Simulation summary

Task: estimate the r²SCAN result for a single interstitial Sb atom in a-Zr41Si11N48 (relaxed from the largest voids, mean over sites) (remark: a learned potential made the glass).
Answer: Bader charge of Sb (at the easiest hop's saddle) -0.72 e, Bader volume of Sb (at the easiest hop's saddle) 29.2 Å³, magnetic moment of Sb (at the easiest hop's saddle) 0 μB and distance from Sb to its nearest atom (at the easiest hop's saddle) 2.52 Å

Task: estimate the r2SCAN+rVV10 result for polar o-ZrO2 with 12.5% of the cations replaced by Y and 3.12% of the O sites left vacant as compensation (clamped to the polar phase's (001) plane at -2% biaxial strain, in its own lowest orientation, one quasi-random Zr28Y4O62 cell).
Answer: volume per cation site 34.43 Å³ and mean in-plane stress (positive if tensile) -2.7 GPa